DFT results

When EuPt4B (europium platinum boride) (P6/mmm) (U: 5, valence: 2) is calculated with r²SCAN+U, with Eu²⁺ and U = 5 eV, the energy position of the topmost occupied 4f state from r²SCAN+U is -0.8 eV and the lowest-lying empty 4f level position calculated with r2SCAN + Hubbard U is 9.3 eV.

We ran r²SCAN+U, with Pr³⁺ and U = 5 eV on the Pr-Pt compound PrPt (Cmcm) (U: 5, valence: 3) and found that its energy position of the topmost occupied 4f state from r²SCAN+U is -4.5 eV and its lowest-lying empty 4f level position calculated with r2SCAN + Hubbard U is 1.6 eV.

We ran r²SCAN+U, with Gd³⁺ and U = 5 eV on GdMnOsH6 (gadolinium manganese osmium hydride) (F-43m) (U: 5, valence: 3) and found that its energy position of the topmost occupied 4f state from r²SCAN+U is -9.0 eV and its lowest-lying empty 4f level position calculated with r2SCAN + Hubbard U is 2.8 eV.